{"formula": "CpMo(CO)2(allyl)/O3 thermal ALD process for Mo on Mo(111)", "case": "doses: 10 Pa for 2 s then 100 Pa for 10 s, with 5 s purges", "xc": "a mean-field microkinetic model on optB88-vdW//rev-vdW-DF2 (worse than guessing on published processes)", "remark": "this model missed its lab check; the growth of metal is probably false, as such processes give oxides; the precursor already loosens a ligand as it lands; the model has no sink for the precursor's carbon, so any that stays limits growth; saturation is unsure, as dense layers rebuild the surface; no growth of Mo, with solid MoO2 favoured; that may be false, as this functional puts deposition too far uphill", "net Mo growth per cycle (100 °C) [atoms/nm²]": 0.00, "net Mo growth per cycle (200 °C) [atoms/nm²]": 0.00}
{"formula": "MoSi2 deposited by thermal ALD (MoF5 pulse, then SiH3CH3 pulse) on Mo/Si-terminated tetragonal MoSi2(110)", "case": "doses: 10 Pa for 2 s then 100 Pa for 10 s, with 5 s purges", "xc": "a mean-field microkinetic model on r2SCAN+rVV10//rev-vdW-DF2 (worse than guessing on published processes)", "remark": "this model missed its lab check; growth from the precursor alone may be false; saturation is unsure, as dense layers rebuild the surface; self-limited growth, off the film's composition, with solid C favoured; the outcome rests on a by-product's vapour pressure, which is very unsure", "net Mo growth per cycle (200 °C) [atoms/nm²]": 0.47, "net Si growth per cycle (200 °C) [atoms/nm²]": 0.077}
{"formula": "thermal ALD of Mo2N by sequential MoF6 and then (CH3)3CNH2 exposures on Mo/N-terminated β-phase Mo2N(001)", "case": "doses: 10 Pa for 2 s then 100 Pa for 10 s, with 5 s purges", "xc": "a mean-field microkinetic model on r2SCAN+rVV10//rev-vdW-DF2 (worse than guessing on published processes)", "remark": "this model missed its lab check; the model lacks some of a nitride's states, so a lack of growth may be false; no growth of Mo2N, with solid MoF3 favoured; that may be false, as this functional puts deposition too far uphill", "net Mo growth per cycle (400 °C) [atoms/nm²]": 0.00, "net N growth per cycle (400 °C) [atoms/nm²]": 0.00}